Compound, Symmetry, Case, Theory, Remark, Formation energy [eV]
InSbTe3, "R3m, No. 160", "neutral Sb interstitial, relative to the pure elements, supercell of 35 atoms", PET-OMAD-S (machine-learned potential), doubtful: it includes the strain energy of another functional's geometry, 1.21
WMo3S5Se3, "Pm, No. 6", "neutral vacancy on the Mo sublattice (next to 4 S and 2 Se), relative to the pure elements, supercell of 24 atoms", PBE+D3(BJ), -, 5.82
InAlO3, R3m, "neutral Al interstitial, 35-atom cell, from the pure elements", PET-OMat-S (machine-learned potential), -, 2.44
AlIn2GaO6, "P-6m2, No. 187", "neutral Al-on-Ga antisite defect, relative to the pure elements, supercell of 40 atoms", SevenNet-0 (machine-learned potential), -, -2.79
ZnIn2S4, "I4_1/amd, No. 141", "neutral vacancy on the S sublattice, relative to the pure elements, supercell of 28 atoms", PBE+D3(BJ), doubtful: it includes the strain energy of another functional's geometry, 2.70
ordered Ge0.3Si0.7, "Cm, No. 8", "neutral Ge interstitial, Si-rich limit, 30-atom supercell", DFT-PBE, doubtful: it includes the strain energy of another functional's geometry, 4.01
In3GaSe3S, "P3m1, No. 156", "neutral interstitial H, relative to the pure elements, supercell of 32 atoms", PET-OMat-S+D3(BJ) (machine-learned potential), -, 0.75
La2MnSb4, "P-4m2, No. 115", "neutral La interstitial, relative to the pure elements, supercell of 28 atoms", vdW-DF, doubtful: it includes the strain energy of another functional's geometry, 1.35
AlBSb2, "R3m, No. 160", "neutral B-on-Al antisite defect, relative to the pure elements, supercell of 28 atoms", DFT (r2SCAN), -, 0.96
GeC3Si6, "Cm, No. 8", "neutral vacancy on the Si sublattice (site 5 of 6), relative to the pure elements, supercell of 30 atoms", PBE+D3, doubtful: it includes the strain energy of another functional's geometry, 1.25
ordered Ga0.75Al0.25As, "P3m1, No. 156", "neutral Al-on-Ga antisite defect (site 1 of 3), relative to the pure elements, supercell of 32 atoms", PET-OMAD-S+D3(BJ) (machine-learned potential), -, -0.17
monoclinic HfO2, -, "neutral vacancy on the Hf sublattice, O-rich limit, 24-atom supercell", DFT-PBEsol, doubtful, 5.95
WMo3Se2Te6, -, "neutral W-on-Te antisite defect (site 3 of 6) in a sheet, relative to the pure elements, supercell of 24 atoms", rVV10, -, 3.74
HfSiC2, P63mc, "neutral Si-on-C antisite (next to 1 Hf and 3 Si), 32-atom cell, from the pure elements", DFT-PBEsol, -, 0.74
Ga4Al4P3As5, Pm, "neutral Al-on-As antisite (site 1 of 5), 32-atom cell, from the pure elements", MACE-MPA-0 (machine-learned potential), -, 2.25
kochkarite (PbBi4Te7), P-3m1, "neutral Pb-on-Bi antisite (site 1 of 2), 36-atom cell, from the pure elements", PBEsol+D3, doubtful: it includes the strain energy of another functional's geometry, 0.22
cubic spinel Ge3N4, -, "neutral vacancy on the Ge sublattice (4-fold site), Ge-rich limit, 28-atom supercell", DFT (LDA), doubtful: it includes the strain energy of another functional's geometry, 8.64
anti-ReO3 Cu3N, -, "neutral vacancy on the Cu sublattice, N-rich limit, 32-atom supercell", DFT-PBE, doubtful: it includes the strain energy of another functional's geometry, 0.53
PtPdSi, "I-4m2, No. 119", "neutral Pt-on-Si antisite defect, relative to the pure elements, supercell of 24 atoms", PET-OMat-S (machine-learned potential), doubtful, 2.78
ordered Si0.5Ge0.5, "Pmma, No. 51", "neutral Si-on-Ge antisite defect, Ge-rich limit, 32-atom supercell", DFT-PBEsol, -, -0.04
Li4Cd2PbSn, "R-3m, No. 166", "neutral vacancy on the Li sublattice (14-fold site), relative to the pure elements, supercell of 32 atoms", DFT-PBE, doubtful, 1.00
TaS2, -, "neutral Ta vacancy in a sheet, 36-atom cell, Ta-rich", DFT (r2SCAN), doubtful, 3.27
Au2PbP2, "Cmcm, No. 63", "neutral P-on-Au antisite defect (3-fold site), relative to the pure elements, supercell of 30 atoms", rev-vdW-DF2, doubtful: it includes the strain energy of another functional's geometry, 0.98
InCuGa2O4, "P-6m2, No. 187", "neutral vacancy on the O sublattice (next to 3 Ga and 1 In), relative to the pure elements, supercell of 32 atoms", DFT-PBE, doubtful: it includes the strain energy of another functional's geometry, 4.11